Computed values

We ran r2SCAN with semicore states on a Zn atom (bonded to 4 O at 1.91 to 2.08 Å) in amorphous indium gallium zinc oxide with an atomic ratio of In:Ga:Zn = 2:1:3 (quenched structure 1, no defects) (remark: such values missed their lab check; a learned potential made the glass) and found that its ⁶⁷Zn quadrupolar coupling constant C_Q is -18.7 MHz.
When H2 adsorbed on a full inhibitor layer of ethanol (bound by EtOH → C2H5O* + ½ H2; 4.7 per nm²) on bare Cu(111) (1.48 nm² cell) is calculated with rev-vdW-DF2//r2SCAN+rVV10 (remark: r2SCAN+rVV10 missed its lab check on layers' densities and losses), the energy change on adsorption of the intact molecule (negative if bound) is -0.04 eV.
We ran rev-vdW-DF2//r2SCAN+rVV10 on the etch step *RhF2 + *F → RhF3(g) (the Rh is an adatom, and takes F from the terrace) on Rh(111) with a terrace F coverage of 4.0 nm⁻² (periodic surface cell, 0.99 nm² in area) (remark: not checked against measurements; its electronic state is in doubt; r2SCAN+rVV10's magnetism here may be an artefact; the open-shell product is less sure) and found that its energy of reaction with the products at infinite separation is 3.60 eV, its energy of the desorbed gaseous product relative to its adsorbed state is 3.19 eV and its E_des of the product from its lowest-energy adsorbed state found is 3.59 eV.
When a Mn-on-Ta substitution in WC-type tantalum mononitride is calculated with RPBE (remark: not checked against measurements), the Ω_rel is -2.4 Å³, the solute local moment is 2.9 μB, the change in total magnetic moment due to the defect is 2.2 μB, the strain derivative of the formation energy under tensile biaxial strain in the (001) plane is 30 meV/% and the formation energy change per unit tensile strain under [100] uniaxial stress is 11 meV/%.
We ran r2SCAN+rVV10//rev-vdW-DF2 on CH3CH2OH(ads) → CH3CH2O(ads) + H(ads) on the Mo(110) surface (remark: the same calculation in rev-vdW-DF2 missed its lab check) and found that its ETS − EIS, with the adsorbed reactant as initial state is 0.26 eV and its transition-state level on the energy profile, with the gas-phase reactant as zero is -0.82 eV.
When the cleavage of the Si–Si bond in the Si cluster model Si(SiH3)2(OH)-SiH3 by aqueous HF2⁻ (1 M etchant, 2 more waters treated explicitly, associative channel) is calculated with ωB97M-V/C-PCM//B3LYP-D4 (remark: this method missed its lab check; in ωB97M-V/SMD it lies below a neighboring minimum, so is no barrier from that side), the Gibbs free energy of TS3 (H transfer) relative to the separated reactants at 25 °C is 59.7 kJ mol⁻¹.
We ran r2SCAN on r2SCAN+rVV10 geometries on a surface O atom (bonded to H and 2 Al; donating an H bond to Cl; 2.4 Å below the adsorbate-free surface's top heavy atom) beside intact adsorbed AlMe2Cl on am-Al2O3 with a surface OH concentration of 7.2 per nm² (surface concentration Γ = 0.90 nm⁻²) (remark: one small patch, and a learned potential made the glass; the surface is metastable, as it has a lower form; a bond of the surface opens) and found that its ground-state q_Bader(O) is -1.54 e and its Bader charge on O in the core-hole state, including the charge of the hole is -0.91 e.
When [Cu(C3H2O4)2(H2O)]3− in water (T-shaped, singlet, ligand bound by 2 carboxyl O; ligand, in any protonation state: malonate) is calculated with B3LYP-D4/C-PCM with 12 explicit outer waters, the mean length of the Cu–O bonds to the ligand's carboxyl donors is 1.923 Å, the average Cu–OH₂ bond length is 2.345 Å, the number of hydrogen bonds donated to outer-sphere water molecules is 0.00 and the number of H-bonds accepted from outer-shell waters is 13.
We ran transition-state theory on HSE06-D3(BJ)//r2SCAN+rVV10 on the reaction [C6H5S]* + HfCp(NMe2)3 → NMe2* + [C6H5S]Hf(C5H5)(NMe2)2 (HfCp(NMe2)3 = (cyclopentadienyl)tris(dimethylamido)hafnium) at a full inhibitor layer of benzenethiol (bound by PhSH + NH2* → C6H5S* + NH3; 3.4 per nm²), less one molecule per cell, on amorphous Si3N4 with 4.3 NH2 and 4.3 NH per nm² (1.16 nm² cell, gas at 10 Pa) (remark: not checked against measurements; from a constrained structure, not a true saddle; its edge-sharing tetrahedra may be unusually reactive; one patch of a glass that a learned potential made; the final products' energy is unknown; the slab has a lower form; with estimated vibrations) and found that its log10(net TOF / s⁻¹) at 150 °C, without competing reactions is -44.4, its log10(net TOF / s⁻¹) at 250 °C, without competing reactions is -37.0 and its log10(net TOF / s⁻¹) at 350 °C, without competing reactions is -31.9.
When a Ga atom (bonded to 4 O; 3.80 Å from the defect) at an O vacancy holding two H (charge 0; as two H on metals; the missing O was bonded to 1 In, 1 Ga and 2 Zn; nearest metals Zn at 1.9 Å, Ga at 1.9 Å, Zn at 2.2 Å, In at 2.8 Å and Ga at 3.4 Å) in amorphous indium gallium zinc oxide with an atomic ratio of In:Ga:Zn = 3:1:2 is calculated with DFT (r2SCAN) (remark: not checked against measurements; a learned potential made the glass; with the core hole its sign may differ), the initial-state Ga 1s core-level shift (CLS) from the mean Ga binding energy in the defect-free film is 0.07 eV and the change in the atom's initial-state Ga 1s binding energy on introducing the defect is -0.24 eV.
When the gas-phase reaction WOBr4 + NH3 → WOBr3(NH2) + HBr is calculated with ωB97M(2)//ωB97M-V (remark: not checked against measurements; the program warned about an electronic state; the barrier from the reactants' complex may be much higher), the apparent enthalpy barrier of the single step at 298 K, relative to infinitely separated reactants is 61.1 kJ mol⁻¹.
When the reaction O-H* + HfCp2Cl2 → O-Hf(C5H5)2Cl* + HCl (HfCp2Cl2 = dichlorobis(cyclopentadienyl)hafnium) at a full inhibitor layer of (dimethylamino)trimethylsilane (bound by SiMe3(NMe2) + H* → SiC3H9* + C2H7N; 2.8 per nm²) on amorphous SiO2 film surface with an areal OH density of 4.1/nm² (1.45 nm² of surface per supercell) is calculated with r2SCAN+rVV10 (remark: not checked against measurements; a higher saddle may lie on the way; one patch of a glass that a learned potential made; the slab has a lower form), the saddle-point energy relative to the isolated reactants is 2.55 eV, the activation energy from the adsorbed state is 3.18 eV and the transition-state destabilization by the inhibitor (positive if raised), inhibited minus uninhibited surface at their respective best sites is 3.00 eV.
We ran LAK on r2SCAN geometries on an O atom (bonded to 2 Ga and 1 Zn at 1.82 to 1.96 Å) in low-density a-InGaZnO4 (ρ = 5.53 g/cm³) (quenched structure 8, no defects) (remark: such values missed their lab check; a learned potential made the glass) and found that its ¹⁷O QCC (C_Q) is 3.96 MHz.
When monoclinic ZrO2 (space group P21/c) with 6.25% Ce on the cation sublattice, the dopants stacked plane by plane in adjacent cation planes perpendicular to the c axis of the polar phase (Zr30Ce2O64 periodic cell, no epitaxial constraint, relaxed lattice) is calculated with r2SCAN+rVV10, the mean Ce charge state from Bader partitioning, positive for electron loss is 2.40 e, the mean Zr charge state from Bader partitioning, positive for electron loss is 2.68 e and the mean O charge state from Bader partitioning, positive for electron loss is -1.33 e.
When the coherent twin boundary on (111) in ZnS (F-43m) (a rotation twin, under 2% compressive biaxial strain in the plane) is calculated with LDA on r2SCAN geometries (remark: not checked against measurements), the fault energy per unit area is 3.1 mJ/m².
When intralayer interstitial O in free-standing monolayer MoTe2 (2H phase) is calculated with r2SCAN+rVV10 (remark: not checked against measurements), the binding energy of the free neutral atom to the sheet (positive if bound) is 3.52 eV.
We ran DFT (PBEsol) on indium- and tungsten-doped TiO2 anatase (2 In and 1 W in place of titanium in 8 formula units) (most stable of the configurations tested, unstressed P1 structure, axes as in ideal anatase with a ≤ b, single-domain constant-strain values at 0 K) (remark: the same calculation in r2SCAN+rVV10 missed its lab check; the cell is polar, so this may be a frozen ferroelectric's response) and found that its minimum eigenvalue of the total (electronic + ionic) dielectric tensor is 18.7, its middle eigenvalue of the static dielectric tensor is 41.1 and its largest principal zero-frequency dielectric constant is 68.5.
When dissociative ionization of gaseous TeO(OH)2 to TeO(OH)⁺ + OH + 2e⁻ by electron impact is calculated with CCSD(T)//ωB97X-D3(BJ) (remark: not checked against measurements), the thermochemical threshold at 0 K is 11.87 eV.
When the reaction In* + 3 F* + 3 C2H6(g) → In vacancy + In(C2H5)3(g) + 3 HF(g) at a top In atom (originally bonded to 3 O and 3 F) on surface-fluorinated bixbyite In2O3(111) (F coverage: 3.4 atoms/nm²) (periodic surface cell, 1.78 nm² in area) is calculated with RPBE//r2SCAN+rVV10 (remark: r2SCAN+rVV10 missed its lab check on which materials etch), the overall reaction energy, normalized per atom removed is 6.82 eV.
We ran optB88-vdW//r2SCAN+rVV10 on the reaction [C2F3O2]* + HfCl4 → Cl* + [C2F3O2]HfCl3* at a full inhibitor layer of CF3COOH (bound by CF3COOH → C2O2F3* + ½ H2; 6.3 per nm²), less one molecule per cell, on clean Ru(0001) surface (1.57 nm² of surface per supercell) (remark: not checked against measurements) and found that its reaction energy from the separated reactants to the adsorbed products is -0.86 eV.
We ran r2SCAN-D4//ωB97X-D3(BJ) on gaseous Si(iPr)Cl3 (name: trichloro(isopropyl)silane) (remark: not checked against measurements) and found that its vertical ionisation energy (VIE) is 10.19 eV, its adiabatic ionization energy is 9.38 eV and its vertical photodetachment energy of the anion is 2.48 eV.
When the reaction Si-O + HBr → Si-Br + H-O of one molecule with one Si-O bond in organosilicate glass (SiCOH) with one methyl group to each Si (modelled as Si22C22O33H66) (at the bond with the lowest transition state found) is calculated with PBE0-D3(BJ) on r2SCAN+rVV10 geometries (remark: barely checked against measurements; the glass is a bond-switching model; probably about 0.2 eV too low, to judge by coupled cluster on molecules), the activation energy Ea from the lowest-energy pre-reaction state at the bond is 1.23 eV.
We ran DFT (r2SCAN) on an In atom (bonded to 6 O at 2.11 to 2.54 Å) in amorphous indium gallium zinc oxide with an atomic ratio of In:Ga:Zn = 2:2:1 (quenched structure 3, no defects) (remark: such values missed their lab check, which had only other elements; a learned potential made the glass) and found that its ¹¹⁵In C_Q is -115 MHz and its quadrupolar asymmetry is 0.41.
When C54 TiSi2(001) with one adsorbed Ta atom per cell (157 Å² surface cell, with a the shortest axis and c the longest) is calculated with DFT (r2SCAN) (remark: the bare face reconstructs in this cell), the d_Si-Ta (mean, added atom–substrate bonds) is 2.60 Å and the d_Ti-Ta (mean, added atom–substrate bonds) is 2.91 Å.